{"formula": "Sc3CO2", "sg": "Immm", "case": "(150) surface", "xc": "r²SCAN", "surface energy per unit area [J m⁻²]": 1.44}